Calculated properties

formula & space group & theory & result \\
\hline
Tl2HF3 & Immm, no. 71 & r2SCAN+rVV10 & hole eff. mass (b direction) 0.70 m_e; a-axis hole effective mass 3.0 m_e \\
CuRbF3 & P4/mbm, no. 127 & r²SCAN & basal-plane hole effective mass 4.8 m_e; effective mass of holes in the c direction 4.7 m_e \\
C6H8FNO2 & P41, no. 76 & r2SCAN+rVV10 & basal-plane hole effective mass 20 m_e; effective mass of holes in the c direction 14 m_e \\
Au3AgRb2I8 & C2/c, no. 15 & r2SCAN+rVV10 & hole mass 17° off [101] 0.46 m_e; hole eff. mass (b direction) 4.2 m_e; hole mass 9° off [10−1] 4.6 m_e \\
VCdKBr6 & C2/c, no. 15 & r2SCAN+U+rVV10 & valence-band hole effective mass at an angle of 2° to a 7.3 m_e; hole eff. mass (b direction) 20 m_e; effective mass of holes at 2° to the ab-plane normal 27 m_e \\
La2SeS2 & P-3m1, no. 164 & r2SCAN+rVV10 & basal-plane hole effective mass 0.75 m_e; effective mass of holes in the c direction 0.50 m_e \\
CuLaO3 & P21/c, no. 14 & r²SCAN & effective mass of holes at 2° to the c-axis 2.4 m_e; hole eff. mass (b direction) 3.0 m_e; hole eff. mass (2° from bc-plane normal) 16 m_e \\
Bi3CmS6 & P21/m, no. 11 & r2SCAN+rVV10 & a-axis hole effective mass 0.67 m_e; hole eff. mass (b direction) 1.3 m_e; hole effective mass perpendicular to the ab plane 6.6 m_e \\
WZrCaO6 & P-31c, no. 163 & r²SCAN & basal-plane hole effective mass 4.4 m_e; effective mass of holes in the c direction 6.7 m_e \\
delafossite-type NbCuN2 & - & r²SCAN & basal-plane hole effective mass 0.26 m_e; effective mass of holes in the c direction 0.59 m_e \\
K2Mg2SeS2 & C2/m & r2SCAN+rVV10 & hole eff. mass (b direction) 0.43 m_e; hole mass 27° off [101] 17 m_e; hole mass 8° off [10−1] 39 m_e \\
Dy4Ba3O9 & R32, no. 155 & r²SCAN & basal-plane hole effective mass 4.8 m_e; effective mass of holes in the c direction 1.9 m_e \\
DyHoMgS4 & Imma & r²SCAN & hole eff. mass (b direction) 1.2 m_e; effective mass of holes in the c direction 1.2 m_e; a-axis hole effective mass 1.3 m_e \\
Ti2Mg3O7 & Cmc21, no. 36 & r²SCAN & a-axis hole effective mass 0.89 m_e; hole eff. mass (b direction) 3.5 m_e; effective mass of holes in the c direction 8.1 m_e \\
VAs2O7 & P21, no. 4 & r2SCAN+U & effective mass of holes at 4° to the c-axis 28 m_e; hole eff. mass (b direction) 30 m_e \\
rutile-type ZrO2 & - & r²SCAN & basal-plane hole effective mass 1.9 m_e; effective mass of holes in the c direction 2.1 m_e \\
C26H22Bi2Br6S4 & P-1, no. 2 & r2SCAN+rVV10 & hole mass 18° off [111] 3.0 m_e; hole mass 28° off [10−1] 13 m_e \\
MgAg2Rb3F9 & P-3m1, no. 164 & r²SCAN & basal-plane hole effective mass 1.5 m_e; effective mass of holes in the c direction 4.3 m_e \\
MnBe2CsCl8 & P-1, no. 2 & r2SCAN+U+rVV10 & hole mass 24° off [11−1] 1.1 m_e; hole mass 9° off [111] 2.4 m_e; hole eff. mass (27° from bc-plane normal) 8.2 m_e \\
Ba5Cr3O13 & P21 & r2SCAN+U & effective mass of holes in the c direction 22 m_e \\
SrHf2F10 & C2/c & r²SCAN & effective mass of holes at 11° to the c-axis 5.8 m_e; hole eff. mass (11° from bc-plane normal) 32 m_e; hole eff. mass (b direction) 34 m_e \\
Cu2Ba5S6 & Pbam, no. 55 & r2SCAN+rVV10 & effective mass of holes in the c direction 1.7 m_e; a-axis hole effective mass 2.4 m_e; hole eff. mass (b direction) 5.2 m_e \\
NiCs3Cl5 & P-1, no. 2 & r2SCAN+U+rVV10 & hole effective mass at 3° from the b axis 3.4 m_e; a-axis hole effective mass 3.5 m_e; effective mass of holes at 3° to the ab-plane normal 29 m_e \\
Bi2O3 & P-3m1, no. 164 & r²SCAN & basal-plane hole effective mass 1.0 m_e; effective mass of holes in the c direction 1.1 m_e \\
TcTlCl4 & P-1, no. 2 & r2SCAN+rVV10 & effective mass of holes at 20° to the ab-plane normal 1.8 m_e; hole effective mass at 11° from the b axis 4.7 m_e; hole mass 23° off [10−1] 6.2 m_e \\
Li7OF5 & Cmcm, no. 63 & r²SCAN & a-axis hole effective mass 0.58 m_e \\
C6H16Br2GeP2 & C2/c, no. 15 & r2SCAN+rVV10 & hole eff. mass (b direction) 8.0 m_e; hole eff. mass (8° from bc-plane normal) 11 m_e; effective mass of holes at 8° to the c-axis 35 m_e \\
VYSbO6 & Cc, no. 9 & r2SCAN+U & valence-band hole effective mass at an angle of 8° to a 8.7 m_e; hole eff. mass (b direction) 16 m_e; effective mass of holes at 8° to the ab-plane normal 36 m_e \\
SnBaF6 & Cmme, no. 67 & r²SCAN & hole eff. mass (b direction) 6.0 m_e; effective mass of holes in the c direction 8.9 m_e; a-axis hole effective mass 36 m_e \\
C16H20FNO2 & P1 & r2SCAN+rVV10 & valence-band hole effective mass at an angle of 6° to a 16 m_e \\
GdCO3F & P-62m, no. 189 & r²SCAN & effective mass of holes in the c direction 0.89 m_e \\
Ti2AlKO6 & C2/c, no. 15 & r²SCAN & effective mass of holes normal to the (100) plane 2.2 m_e; hole eff. mass (b direction) 6.3 m_e; effective mass of holes in the c direction 7.4 m_e \\